Simulation summary

| compound | symmetry | method | result |
|---|---|---|---|
| YMn5Al7 | Cm | DFT-r2SCAN | mean Bader atomic volume of yttrium 15.6 Å³; mean Bader atomic volume of manganese 17.1 Å³; mean Bader atomic volume of aluminum 14.6 Å³ |
| AgCaLaZn | F-43m, cubic | DFT-r2SCAN | mean Bader atomic volume of calcium 15.2 Å³; mean Bader atomic volume of lanthanum 25.6 Å³; mean Bader atomic volume of silver 32.9 Å³; mean Bader atomic volume of zinc 30.0 Å³ |
| Pt3PuRb2S6 | Fmmm, orthorhombic | r2SCAN+rVV10 | mean Bader atomic volume of rubidium 26.9 Å³; mean Bader atomic volume of platinum 21.2 Å³; mean Bader atomic volume of plutonium 18.0 Å³; mean Bader atomic volume of sulfur 25.9 Å³ |
| Sc3Ni4Zn | R-3m | DFT-r2SCAN | mean Bader atomic volume of scandium 10.3 Å³; mean Bader atomic volume of nickel 17.7 Å³; mean Bader atomic volume of zinc 14.3 Å³ |